1. a single Zr adatom on Ir(100): r2SCAN+rVV10 minimum adatom–Ir distance at the TS of the lowest-barrier hop 2.39 angstrom, height above the topmost atom of the clean surface at the saddle point of the lowest-barrier hop 1.95 angstrom, q_Bader at the saddle point of the easiest hop 1.47 e, adatom spin moment magnitude (Hirshfeld) at the lowest-barrier hopping saddle point 0.00 Bohr magnetons